Simulation summary

Sc4AlGa3O12 (R3)
functional: PBE
conduction-band effective mass: 0.55 m₀

HfS4Sn (Imma, No. 74)
functional: PBEsol
remark: doubtful
conduction-band effective mass: 0.26 m₀

NbO4Y (P2/c, No. 13)
functional: PBEsol
conduction-band effective mass: 1.83 m₀

RbK5F6 (C2/m)
functional: PBEsol
conduction-band effective mass: 0.52 m₀

TaVSb2O10 (Cm)
functional: LDA
remark: doubtful
conduction-band effective mass: 0.64 m₀

La2NbO7Y (Ama2, No. 40)
functional: PBE
remark: doubtful
conduction-band effective mass: 1.67 m₀

GeN4O2Si2Ti (P1, No. 1)
functional: optB86b-vdW
remark: doubtful
conduction-band effective mass: 1.44 m₀

Si4C2SnGe (Pm)
functional: r²SCAN
remark: doubtful
conduction-band effective mass: 0.32 m₀

Al2CS (P3m1)
functional: LDA
conduction-band effective mass: 0.39 m₀

Ta2VNbO10 (Amm2)
functional: PBE
remark: doubtful
conduction-band effective mass: 1.28 m₀

Cd3S4Se2Zn3 (P3m1, No. 156)
functional: LDA
conduction-band effective mass: 0.11 m₀

MoNbReS6 (Cm, No. 8), two-dimensional crystal, 2 layers
functional: PBE+D3(BJ)
conduction-band effective mass: 0.79 m₀